First-principles data

crystal, system, method, remark, "intrinsic activation energy of the surface step, from the adsorbed reactant [eV]", activation barrier for the back reaction starting from separately adsorbed products [eV], "transition-state energy relative to that on the clean surface, both referenced to the gas phase [eV]"
bond-breaking step CCHCHCHC(C)CHC* → CCHC(C)CHCHCC* + hydrogen adatom on ruthenium (0001) with a preadsorbed CN density of 2.0 nm⁻², in-plane cell area 1.02 nm², optB88-vdW//rev-vdW-DF2, the same calculation in rev-vdW-DF2 missed its lab check on clean surfaces' barriers, 1.57, 1.03, 0.28